{"compound": "tetragonal (P42/nmc) Hf0.5Zr0.5O2 with Sr on 3.12% of the cation sites, compensating vacancies on 1.56% of the O sites and uncompensated vacancies on 3.12% of the O sites", "system": "stress-free, one quasi-random Zr16Hf15SrO61 cell", "method": "DFT (PBEsol)", "remark": "not checked against measurements; the tetragonal cell is distorted, and is tetragonal only on average", "smallest pseudocubic lattice constant [Å]": 5.084, "intermediate axis length of the pseudocubic unit cell [Å]": 5.087, "longest pseudocubic lattice constant [Å]": 5.136}
{"compound": "Si", "system": "Bi_Si–Nᵢ, net magnetization 0 μB (q = +2), 1 μB (q = +1)", "method": "HISS", "remark": "other motions may carry the capture; such barriers missed their lab check, and real ones can be far lower", "Marcus electron-capture barrier, q = +2 [eV]": 1.46}
{"compound": "reaction Mo(CH3NCH2)(N(CH3)2)* → Mo(N(CH3)2)* + CH3NCH2* on Mo/Si-terminated tetragonal MoSi2(110)", "method": "rev-vdW-DF2", "remark": "this method puts whole depositions too far uphill", "ΔE_rxn (species adsorbed separately) [eV]": 0.62}
{"compound": "aqueous cleavage of the Si-O bond of Si(OSiH3)2(O⁻)-OSiH3 (a cluster model of SiO2 in an alkali) by acid hydrolysis with H3O⁺", "system": "associative pathway, 3 additional explicit waters, etchant concentration 1 mol/L", "method": "LC-ωPBE-D3(BJ)/SMD//B3LYP-D4", "remark": "this method missed its lab check; the change with temperature is unreliable", "common logarithm of the transition-state theory (TST) rate per bond per second in 1 molar etchant at 80 °C": 2.6, "common logarithm of the transition-state theory (TST) rate per bond per second in 1 molar etchant at 160 °C": 4.1}
{"compound": "intermediate 2 for water attack cleaving the Si–O bond of SiF₃–OSi(OH)₃, a cluster model of SiO₂, in aqueous solution", "system": "no further explicit waters, etchant at 1 mol/L, associative path; at this point: adduct", "method": "ωB97M-V/SMD//B3LYP-D4", "Si(central)–O(leaving) Wiberg index": 0.32, "q_IAO(central Si) [e]": 2.06, "leaving-oxygen IAO charge [e]": -0.83}
{"compound": "added Co atom in a-GeSe", "system": "mean over the most stable site of each cell", "method": "r2SCAN meta-GGA", "remark": "not checked against measurements; a learned potential made the glass; an electronic state is unsure; charge or spin leaves the guest in some cells", "(+/0) CTL above the VBM [eV]": 0.30}
{"compound": "cyclo[CH2CH2CH2CH2CH] adsorbed on Al/Ru-terminated RuAl(110)", "method": "rev-vdW-DF2", "q_ads (Bader) [e]": -0.28, "ΔΦ upon adsorption (1 adsorbate per 1.01 nm²) [eV]": -0.86, "ω_max of the adsorbate (harmonic) [1/cm]": 3002}
{"compound": "gas-phase abstraction Sc(acac)3 + H → Sc(CH3C(O)CHC(CH2)O)(acac)2 + H2", "system": "acac: acetylacetonate", "method": "ωB97X-D3(BJ)", "entropy of reaction at 298 K and 1 bar [J/(mol K)]": 28.7, "ΔZPE_rxn [kJ mol⁻¹]": -8.6}